1. cubic copper (space group Fm3̄m, cubic), cleavage fracture on a (111) plane decorated with Mn_Cu substitutional defects, 4.52 Mn atoms/nm² (1 per 4 primitive surface cells), charge-neutral supercell, cleaved between atomic layers 2.06 Å apart: r2SCAN+rVV10 on r2SCAN geometries (remark: not checked against measurements) relaxed work of separation W_sep (both surfaces combined) 3.56 J/m2
2. cubic aluminum (space group Fm3̄m, cubic), (111) cleavage with H occupying interstitial sites on the fracture plane, 7.26 H atoms/nm² (1 per 2 primitive surface cells), charge-neutral supercell, cleaved between atomic layers 2.30 Å apart: PBEsol on rescaled r2SCAN geometries (remark: not checked against measurements) relaxed work of separation W_sep (both surfaces combined) 1.365 J/m2